Within r²SCAN+rVV10, the reaction HfCp(NMe2)3 → C11H22HfN3* + H* (by C-H scission; HfCp(NMe2)3 = (cyclopentadienyl)tris(dimethylamido)hafnium) at a full inhibitor layer of 3-hexyne (bound by hexyne → C6H9* + ½ H2; 3.2 per nm²), less one molecule per cell, on bare Ru(0001) (1.57 nm² cell) is found to have a reacting C-H distance at the transition state of 1.70 Å, a reacting H-Ru distance at the transition state of 1.74 Å and a reacting C-Ru distance at the transition state of 2.48 Å.